Simulation summary

HSE06 hybrid DFT gives ordered MnCl0.5I2.5 in Amm2, No. 38 a theoretical electronic band gap of 0.0 eV.
HSE06 hybrid DFT gives a L21 AlNi2V(110) slab (4.1 Å slab) a theoretical electronic band gap of 0.0 eV. Experiment gives bulk AlNi2V (Heusler, Fm-3m) a band gap of 0 eV (a metal, no gap).
r2SCAN meta-GGA gives a (110) film of RuPtP (about 8 Å thick, with Ir for the outermost Pt) a theoretical electronic band gap of 0.0 eV.
HSE06 hybrid DFT predicts that a BCo(110) slab in I41/amd, No. 141 (5.2 Å slab) has a theoretical electronic band gap of 0.0 eV. As measured, bulk BCo (Pnma) has a band gap of 0 eV (a metal, no gap).